Simulation summary

* the reaction SiI2CH3* → SiICH3* + I* on Si-terminated tetragonal MoSi2(112): r²SCAN+rVV10//rev-vdW-DF2 (remark: not checked against measurements) reaction energy with each species adsorbed separately -0.46 eV
* β-Si3N4 (space group P63/m), As on N's site, on the N site with 3 Si neighbours at a mean 1.73 Å, net spin 0 μB at charge +2 and 1 μB at charge +1: DFT (r2SCAN) (remark: one charge is never the lowest (negative U); such energies were too low in their lab check) Eem for electron capture at q = +2 (vertical, if radiative) 2.24 eV, E_abs for hole photoemission to the valence band from q = +2 (vertical) 2.75 eV
* Ta₃N₅ (tritantalum pentanitride) (space group Cmcm), fluorine-on-nitrogen substitution (F_{N}), 8f site, CN = 3 (Ta), mean bond length 2.01 Å, with elemental-phase reservoirs: r²SCAN with HSE06 band edges (remark: not checked against measurements) formation energy (EF = Eg/2) -3.99 eV, stable charge state q at midgap EF 2 e
* SiMe3F adsorbed on Si0.5Ge0.5(100)-(2×1), with one H on each dimer atom, 0.82 intact molecules per nm²: ωB97M-V//r²SCAN+rVV10 (remark: not checked against measurements; one random arrangement of the alloy) energy of adsorption, negative when adsorption is favorable -0.42 eV